formula & space group & case & theory & remark & result \\
\hline
PdSnSe4 & C2/m & Te substituting for Se (next to 2 Pd and 1 Sn), 1 in 24 & SCAN+rVV10 & - & calculated ε(lowest unoccupied) − ε(highest occupied) 0.124 eV \\
cubic GaFeMn2 (110) surface & - & film 6.0 angstroms in thickness & r2SCAN & doubtful & electron work function 4.49 eV \\
CoFrF3 & P63/mmc & - & r2SCAN & - & maximum local spin moment 2.673 μ_B \\
Cu3Pt3Ti2 (10-10) surface & R32 & film 4.0 angstroms in thickness & HSE06 & doubtful: it includes the strain energy of another functional's geometry & surface formation energy 1.75 J m-2 \\